## HfO₂:(Sr,Mo) in the polar Pca2₁ phase, on 6.25% and 6.25% of cation sites respectively, fully relaxed, one Hf₂₈Sr₂Mo₂O₆₄ SQS, uniform switching through the tetragonal P4_2/nmc structure
DFT-PBEsol results
remark: the same calculation in r2SCAN+rVV10 missed its lab check; real films switch at far lower fields
intrinsic coercive field from the path's steepest slope (forward): 6.9 MV/cm
intrinsic coercive field from the path's steepest slope (backward): 9.0 MV/cm

## Ce-doped polar orthorhombic ZrO₂ (Pca2₁) with Ce on 6.25% of cation sites, (001) film, +3% biaxial strain, Zr₃₀Ce₂O₆₄ SQS cell, homogeneous polarization switching with polar and spacer layers interchanged
DFT-r2SCAN results
remark: the same calculation in r2SCAN+rVV10 missed its lab check; real films switch at far lower fields
intrinsic coercive field from the path's steepest slope (forward): 27.8 MV/cm
intrinsic coercive field from the path's steepest slope (backward): 24.3 MV/cm

## Eu-doped polar orthorhombic Hf₀.₅Zr₀.₅O₂ (Pca2₁) with Eu on 6.25% of cation sites and charge-compensating vacancies on 1.56% of O sites, unstressed, one Hf₁₅Zr₁₅Eu₂O₆₃ SQS, uniform polarization inversion, SA-type oxygen displacement across the cation planes, Pbcm structure on the path
DFT (LDA) results
remark: the same calculation in r2SCAN+rVV10 missed its lab check; real films switch at far lower fields
intrinsic coercive field from the path's steepest slope (forward): 17.6 MV/cm
intrinsic coercive field from the path's steepest slope (backward): 16.6 MV/cm

## wurtzite Zn0.67Mg0.33O with Sn on 4.17% of the cation sites and compensating vacancies on 4.17% of the cation sites, stress-free, one quasi-random Zn28Mg16Sn2O48 cell, uniform polarization reversal through the layered hexagonal structure
r2SCAN+rVV10 results
remark: this method missed its lab check; real films switch at far lower fields
intrinsic coercive field from the path's steepest slope (forward): 4.1 MV/cm
intrinsic coercive field from the path's steepest slope (backward): 5.6 MV/cm

## silicon-doped wurtzite Al₀.₇₅Sc₀.₂₅N (6.25% of the cation sites) with 2.08% compensating cation vacancies, film orientation (0001), biaxial strain -2%, one Al₃₂Sc₁₂Si₃N₄₈ SQS, switching path: uniform, via layered hexagonal
DFT-r2SCAN results
remark: the same calculation in r2SCAN+rVV10 missed its lab check; real films switch at far lower fields
intrinsic coercive field from the path's steepest slope (forward): 34.8 MV/cm
intrinsic coercive field from the path's steepest slope (backward): 36.0 MV/cm

## polar orthorhombic (Pca21) Hf0.5Zr0.5O2 with uncompensated vacancies on 1.56% of the O sites, (111) film at +2% biaxial strain, one quasi-random Hf16Zr16O63 cell, uniform polarization reversal through the tetragonal structure
DFT-r2SCAN results
remark: the same calculation in r2SCAN+rVV10 missed its lab check; real films switch at far lower fields
intrinsic coercive field from the path's steepest slope (forward): 10.1 MV/cm
intrinsic coercive field from the path's steepest slope (backward): 10.0 MV/cm

## Sc-doped polar orthorhombic HfO₂ (Pca2₁) with Sc on 6.25% of cation sites and charge-compensating vacancies on 1.56% of O sites, Hf₃₀Sc₂O₆₃ SQS (one configuration), (001) film strained biaxially by -1%, collective polarization reversal, anions crossing the cation planes, Pbcm-mediated
DFT-r2SCAN results
remark: the same calculation in r2SCAN+rVV10 missed its lab check; real films switch at far lower fields
intrinsic coercive field from the path's steepest slope (forward): 20.0 MV/cm
intrinsic coercive field from the path's steepest slope (backward): 20.6 MV/cm

## wurtzite GaN alloyed with Lu at 33.3% of the cation sites, film orientation (0001), biaxial strain +1%, one Ga₃₂Lu₁₆N₄₈ SQS, switching path: uniform, via layered hexagonal
DFT-r2SCAN results
remark: the same calculation in r2SCAN+rVV10 missed its lab check; real films switch at far lower fields
intrinsic coercive field from the path's steepest slope (forward): 25.2 MV/cm
intrinsic coercive field from the path's steepest slope (backward): 25.2 MV/cm

## polar orthorhombic (Pca21) HfO2 with Lu on 6.25% of the cation sites and compensating vacancies on 1.56% of the O sites, (111) film at +2% biaxial strain, one quasi-random Hf30Lu2O63 cell, uniform polarization reversal with oxygen crossing the cation planes, through Pbcm
DFT-PBEsol results
remark: the same calculation in r2SCAN+rVV10 missed its lab check; real films switch at far lower fields
intrinsic coercive field from the path's steepest slope (forward): 20.4 MV/cm
intrinsic coercive field from the path's steepest slope (backward): 19.3 MV/cm

## wurtzite-type AlN with boron substituted on 4.17% and lutetium on 4.17% of the cation sites, cell relaxed to zero stress, single Al₄₄B₂Lu₂N₄₈ SQS, all units switched together via the layered hexagonal phase
DFT-PBEsol results
remark: the same calculation in r2SCAN+rVV10 missed its lab check; real films switch at far lower fields
intrinsic coercive field from the path's steepest slope (forward): 28.3 MV/cm
intrinsic coercive field from the path's steepest slope (backward): 28.5 MV/cm

## wurtzite AlN alloyed with Y at 33.3% of the cation sites, film orientation (0001), biaxial strain -1%, one Al₃₂Y₁₆N₄₈ SQS, switching path: uniform, via layered hexagonal
r2SCAN+rVV10 results
remark: this method missed its lab check; real films switch at far lower fields
intrinsic coercive field from the path's steepest slope (forward): 34.6 MV/cm
intrinsic coercive field from the path's steepest slope (backward): 35.0 MV/cm

## wurtzite AlN with 6.25% Ca on the cation sublattice compensated by V_N on 2.08% of N sites, cell relaxed to zero stress, single Al₄₅Ca₃N₄₇ SQS, all units switched together via the layered hexagonal phase
DFT-PBEsol results
remark: the same calculation in r2SCAN+rVV10 missed its lab check; real films switch at far lower fields
intrinsic coercive field from the path's steepest slope (forward): 24.0 MV/cm
intrinsic coercive field from the path's steepest slope (backward): 24.5 MV/cm

## Gd-doped polar orthorhombic HfO₂ (Pca2₁) with Gd on 6.25% of cation sites and charge-compensating vacancies on 1.56% of O sites, Hf₃₀Gd₂O₆₃ SQS (one configuration), (111) film strained biaxially by 0%, collective polarization reversal, anions crossing the cation planes, Pbcm-mediated
DFT-r2SCAN results
remark: the same calculation in r2SCAN+rVV10 missed its lab check; real films switch at far lower fields
intrinsic coercive field from the path's steepest slope (forward): 19.2 MV/cm
intrinsic coercive field from the path's steepest slope (backward): 18.9 MV/cm

## wurtzite AlN with O on 6.25% of the anion sites and compensating vacancies on 2.08% of the cation sites, (0001) film at +3% biaxial strain, Al47N45O3 cell, uniform polarization reversal through the layered hexagonal structure
r2SCAN+rVV10 results
remark: this method missed its lab check; real films switch at far lower fields
intrinsic coercive field from the path's steepest slope (forward): 23.6 MV/cm
intrinsic coercive field from the path's steepest slope (backward): 23.6 MV/cm

## ZrO₂:(Sr,Mo) in the polar Pca2₁ phase, on 3.12% and 3.12% of cation sites respectively, unstressed, one Zr₃₀SrMoO₆₄ SQS, uniform polarization inversion, SA-type oxygen displacement across the cation planes, Pbcm structure on the path
DFT-r2SCAN results
remark: the same calculation in r2SCAN+rVV10 missed its lab check; real films switch at far lower fields
intrinsic coercive field from the path's steepest slope (forward): 14.8 MV/cm
intrinsic coercive field from the path's steepest slope (backward): 14.6 MV/cm

## Sc,H-codoped polar orthorhombic Hf₀.₅Zr₀.₅O₂ (Pca2₁) with Sc on 3.12% of cation sites and H on 1.56% of anion sites, fully relaxed, one Zr₁₆Hf₁₅ScO₆₃H SQS, uniform switching through the tetragonal P4_2/nmc structure
r2SCAN+rVV10 results
remark: this method missed its lab check; real films switch at far lower fields
intrinsic coercive field from the path's steepest slope (forward): 14.1 MV/cm
intrinsic coercive field from the path's steepest slope (backward): 13.8 MV/cm

## polar orthorhombic (Pca21) Hf0.5Zr0.5O2 with Mg on 6.25% of the cation sites and Nb on 12.5% of the cation sites, stress-free, one quasi-random Hf13Zr13Nb4Mg2O64 cell, uniform polarization reversal with oxygen crossing the cation planes, through Pbcm
DFT (LDA) results
remark: the same calculation in r2SCAN+rVV10 missed its lab check; real films switch at far lower fields
intrinsic coercive field from the path's steepest slope (forward): 15.7 MV/cm
intrinsic coercive field from the path's steepest slope (backward): 16.8 MV/cm

## wurtzite ZnS alloyed with Ca at 16.7% of the cation sites, cell relaxed to zero stress, single Zn₄₀Ca₈S₄₈ SQS, all units switched together via the layered hexagonal phase
DFT (LDA) results
remark: the same calculation in r2SCAN+rVV10 missed its lab check; real films switch at far lower fields
intrinsic coercive field from the path's steepest slope (forward): 29.1 MV/cm
intrinsic coercive field from the path's steepest slope (backward): 31.0 MV/cm

## wurtzite-type Al₀.₆₇Sc₀.₃₃N with calcium substituted on 2.08% and titanium on 2.08% of the cation sites, cell relaxed to zero stress, single Al₃₀Sc₁₆TiCaN₄₈ SQS, all units switched together via the layered hexagonal phase
DFT-PBEsol results
remark: the same calculation in r2SCAN+rVV10 missed its lab check; real films switch at far lower fields
intrinsic coercive field from the path's steepest slope (forward): 8.0 MV/cm
intrinsic coercive field from the path's steepest slope (backward): 7.7 MV/cm

## polar o-HfO₂ (Pca21) with 12.5% La on the cation sublattice, 3.12% compensating vacancies on the O sublattice and sequential dopant filling of neighboring cation planes normal to the a axis, zero stress, Hf₂₈La₄O₆₂ supercell, homogeneous switching with the polar and spacer layers exchanging roles
r2SCAN+rVV10 results
remark: this method missed its lab check; real films switch at far lower fields
intrinsic coercive field from the path's steepest slope (forward): 11.4 MV/cm
intrinsic coercive field from the path's steepest slope (backward): 8.6 MV/cm

## ZrO₂:(Ca,Ta) in the polar Pca2₁ phase, on 6.25% and 12.5% of cation sites respectively, fully relaxed, one Zr₂₆Ta₄Ca₂O₆₄ SQS, uniform switching through the tetragonal P4_2/nmc structure
DFT-r2SCAN results
remark: the same calculation in r2SCAN+rVV10 missed its lab check; real films switch at far lower fields
intrinsic coercive field from the path's steepest slope (forward): 8.9 MV/cm
intrinsic coercive field from the path's steepest slope (backward): 8.2 MV/cm

## La-doped polar orthorhombic ZrO₂ (Pca2₁) with La on 6.25% of cation sites and charge-compensating vacancies on 1.56% of O sites, Zr₃₀La₂O₆₃ SQS (one configuration), (001) film strained biaxially by -3%, collective polarization reversal, anions crossing the cation planes, Pbcm-mediated
DFT (LDA) results
remark: the same calculation in r2SCAN+rVV10 missed its lab check; real films switch at far lower fields
intrinsic coercive field from the path's steepest slope (forward): 20.4 MV/cm
intrinsic coercive field from the path's steepest slope (backward): 17.1 MV/cm

## Ba-doped polar orthorhombic Hf₀.₅Zr₀.₅O₂ (Pca2₁) with Ba on 6.25% of cation sites and charge-compensating vacancies on 3.12% of O sites, Hf₁₅Zr₁₅Ba₂O₆₂ SQS (one configuration), (001) film strained biaxially by -2%, collective polarization reversal, anions crossing the cation planes, Pbcm-mediated
DFT-PBEsol results
remark: the same calculation in r2SCAN+rVV10 missed its lab check; real films switch at far lower fields
intrinsic coercive field from the path's steepest slope (forward): 16.1 MV/cm
intrinsic coercive field from the path's steepest slope (backward): 18.0 MV/cm

## Hf₀.₅Zr₀.₅O₂:(Sc,W) in the polar Pca2₁ phase, on 12.5% and 6.25% of cation sites respectively, fully relaxed at zero stress, one Hf₁₃Zr₁₃Sc₄W₂O₆₄ special quasirandom structure, uniform switching path that exchanges the polar and spacer layers
r2SCAN+rVV10 results
remark: this method missed its lab check; another path to the same state is lower; real films switch at far lower fields
intrinsic coercive field from the path's steepest slope (forward): 10.3 MV/cm
intrinsic coercive field from the path's steepest slope (backward): 12.5 MV/cm